## ZnO (F-43m)
r2SCAN meta-GGA results
strongest Raman line efficiency: 6.2 ×10⁻⁹ per cm per sr
total Raman efficiency: 6.2 ×10⁻⁹ per cm per sr

## Sr3GeO5 (No. 130), Sb on the Ge site
r2SCAN with HSE06 band edges results
remark: further charges may be stable
transition level above valence band (+1/-1): 2.56 eV
transition level below conduction band (+1/-1): 2.06 eV

## Mo2FeGaN (No. 123)
r2SCAN+SOC results
magnetic anisotropy constant: -0.099 MJ/m³
magnetic anisotropy energy: -0.039 meV per magnetic atom

## ScMg2Au (No. 63), Au-197 Mossbauer data
r2SCAN meta-GGA results
quadrupole splitting (Au): 1.49 mm/s
field gradient Vzz (Au): 14.0 ×10²¹ V/m²
field gradient's asymmetry (Au): 0.09